Calculated properties

crystal  space group  system  functional  remark  result
Cu  #225  interstitial-substitutional B-Cl pair (Cl on the Cu site), 108-site supercell, 3.97 Å apart, sharing 1 host neighbour, B beside 6 Cu  PBEsol on rescaled r2SCAN geometries  not checked against measurements; the lone B has another site of nearly the same energy  binding energy E_b (positive values indicate an attractive interaction) 0.014 eV
Mo((CH3)3CN)2(N(CH3)2)2 adsorbed on Mo(110) precovered with 4.6 H per nm²  -  1.75 nm² cell  optB88-vdW//rev-vdW-DF2  the same calculation in rev-vdW-DF2 missed its lab check on clean surfaces  ΔE_ads (negative for stable adsorption) -4.62 eV; coverage-induced change in adsorption energy from the clean surface (positive if weaker) 0.07 eV
amorphous indium zinc oxide with an atomic In:Zn ratio of 2:1  -  In atom (bonded to 5 O at 2.10 to 2.18 Å), defect-free, quenched sample 2  r2SCAN meta-GGA  such values missed their lab check, which had only other elements; a learned potential made the glass  ¹¹⁵In quadrupolar coupling constant C_Q -108 MHz; quadrupolar asymmetry 0.59
gaseous PtMe⁺  -  singlet, cation of: methylplatinum  B2GP-PLYP-D3(BJ)//ωB97X-D3(BJ)  lacks the spin-orbit correction  S–T gap E_triplet − E_singlet (without ZPVE) 0.13 eV
Si-terminated MnP-type RhSi(011) with Ti substituted for one Rh atom 0.8 Å below the surface  -  axes b < a < c  r2SCAN+rVV10 on rescaled rev-vdW-DF2 geometries  the same calculation in rev-vdW-DF2 missed its lab check on pure metals  ΔE_sub (Ti from Ti(s), Rh to Rh(s)) 1.10 eV; impurity segregation energy, E(this site) − E(same site type 3.3 Å deep) 0.22 eV
polar Pca2₁ phase of ZrO2 with 12.5 cat.% In and 12.5 cat.% Ta  -  stress-free, one quasi-random Zr24In4Ta4O64 cell  DFT (PBEsol)  not checked against measurements  lattice constant a 5.259 Å; b 5.035 Å; lattice constant c 5.070 Å
Zr3Te  I-4  r2SCAN structure  r2SCAN + Boltzmann transport with a constant mean free path  not checked against measurements  [ρ(B) − ρ(0)]/ρ(0) (orbital, B ⊥ J, mean of three axes, Bλ = 100 T nm) 3.2 %; [ρ(B) − ρ(0)]/ρ(0) (orbital, B ⊥ J, mean of three axes, Bλ = 1000 T nm) 86 %; longitudinal orbital MR ratio [ρ(B) − ρ(0)]/ρ(0) at Bℓ = 100 T nm, three-axis mean 1.4 %; longitudinal orbital MR ratio [ρ(B) − ρ(0)]/ρ(0) at Bℓ = 1000 T nm, three-axis mean 23 %
Cu2O  Pn-3m  interstitial Ti  r2SCAN meta-GGA  -  minimum Ti–O interatomic distance in charge state +3 1.95 Å; minimum Ti–O interatomic distance in charge state +2 1.86 Å